formula, case, method, remark, result
"*MoO2Cl2 → *MoOCl2 + *O on CH3*-precovered Mo(321), 7.2 CH3* nm⁻²", in-plane cell area 1.11 nm², optB88-vdW//rev-vdW-DF2, "the same calculation in rev-vdW-DF2 missed its lab check on clean surfaces' barriers; the layer rearranges into a higher form than its reference, and a lower one may exist; the saddle has no imaginary mode on a rigid slab; the search may have missed a lower arrangement of the layer", "ETS − EIS, with the adsorbed reactant as initial state 0.38 eV"
"H-loss step CH3CHCHC* → CH3CCHC* + H* on the ScSi(010) slab (Sc/Si-terminated, bulk cell edges c < a < b)", -, RPBE//rev-vdW-DF2, -, "ETS − EIS, with the adsorbed reactant as initial state 0.96 eV"
CH3CH2I* → CH3CHI* + H* on Cp-precovered Ir(111) (1.9 Cp/nm²), in-plane cell area 1.61 nm², optB88-vdW//rev-vdW-DF2, the same calculation in rev-vdW-DF2 missed its lab check on clean surfaces' barriers; the layer has a lower arrangement that the search missed; further bonds break past the saddle, "ETS − EIS, with the adsorbed reactant as initial state 1.12 eV; reverse barrier referenced to the products adsorbed separately 1.20 eV"
reaction cyclo[CCHCHCHCH]* → cyclo[CCCHCHCH]* + H* on Al-terminated D023-ZrAl3(110), -, RPBE//rev-vdW-DF2, -, "ETS − EIS, with the adsorbed reactant as initial state 1.26 eV"
dissociation of adsorbed TaCl5 into adsorbed TaCl4 and adsorbed Cl on the Al-terminated (110) surface of Al3Ta precovered with 7.2 Cl per nm², in-plane cell area 1.4 nm², rev-vdW-DF2, "this method missed its lab check on clean surfaces' barriers; the surface itself rearranges; the layer rearranges into a lower form than its reference; the barrier may be far too high, as the path may not begin at the reactant's lowest pose; counts from the reactant's rearranged layer; may include a further rebuilding of the surface; DFT didn't follow the whole path", "ETS − EIS, with the adsorbed reactant as initial state 1.23 eV"
reaction Si2Cl6* → SiCl2SiCl3* + Cl* on Si-terminated tetragonal MoSi2(112) precovered with 3.0 (Cp) per nm², in-plane cell area 1.65 nm², RPBE//rev-vdW-DF2, "the layer rearranges into a higher form than its reference, and a lower one may exist; the search may have missed a lower arrangement of the layer; the reactant is unbound in this method, so this means little", "ETS − EIS, with the adsorbed reactant as initial state 1.58 eV"
reaction Ru(CH2CHCH2)2(cod)* → Ru(cyclo[CCH2CH2CHCHCH2CH2CH])(CH2CHCH2)2* + H* on Ru(0001) precovered with 7.5 O per nm², "1.59 nm² cell, cod: 1,5-cyclooctadiene", RPBE//rev-vdW-DF2, "the barrier may be too high, as the path starts above the reactants' lowest state; the reactant is unbound in this method, so this means little", "ETS − EIS, with the adsorbed reactant as initial state 1.96 eV"
the reaction Ni(tmeda)* → Ni(CH3N(CH3)CH2CHN(CH3)CH3)* + H* on Ni/Si-terminated NiSi(010) (axes b < a < c), tmeda: tetramethylethylenediamine, optB88-vdW//rev-vdW-DF2, "the same calculation in rev-vdW-DF2 missed its lab check; the barrier may be too low, as DFT didn't follow the whole path; the barrier may be far too high, as the path may not begin at the reactant's lowest pose", "ETS − EIS, with the adsorbed reactant as initial state 1.28 eV"
"loss of one O atom from adsorbed N2O to the Rh(111) surface, leaving N2* and O*, at an oxygen precoverage of 9.9 atoms per nm²", in-plane cell area 1.01 nm², rev-vdW-DF2, "this method missed its lab check on clean surfaces' barriers; the barrier may be far too high, as the path may not begin at the reactant's lowest pose; the layer rearranges into a higher form than its reference, and a lower one may exist; the search may have missed a lower arrangement of the layer", "ETS − EIS, with the adsorbed reactant as initial state 1.06 eV; transition-state energy referenced to the vapour-phase reactant 0.84 eV"
the reaction ScCp3* → Sc(cyclo[CCHCHCHCH])Cp2* + H* on Al/Sc-terminated Al3Sc(111) precovered with 6.9 CH3 per nm², 2.03 nm² cell, r2SCAN+rVV10//rev-vdW-DF2, "the same calculation in rev-vdW-DF2 missed its lab check on clean surfaces' barriers; the surface itself rearranges; the layer rearranges into a higher form than its reference, and a lower one may exist", "ETS − EIS, with the adsorbed reactant as initial state 1.30 eV; transition-state energy referenced to the vapour-phase reactant 0.67 eV"
"loss of one H atom from adsorbed PH2 to the surface, forming PH* and H*, on Si-terminated Mo5Si3(110)", -, r2SCAN+rVV10//rev-vdW-DF2, "the same calculation in rev-vdW-DF2 missed its lab check; the barrier may be too low, as DFT didn't follow the whole path", "ETS − EIS, with the adsorbed reactant as initial state 1.09 eV"
COH(a) → CO(a) + H(a) on the Pt(111) facet, -, RPBE//rev-vdW-DF2, -, "ETS − EIS, with the adsorbed reactant as initial state 1.01 eV"